Computed values

GGA-PBEsol gives the (001) surface of CsHg2InSe4 (I222) (13.8 Å film) a surface energy of 0.1 J m-2. HSE predicts that the (0 0 1) surface of anticotunnite Li₂O (slab thickness = 5.8 Å) has a surface energy of 0.5 J m-2.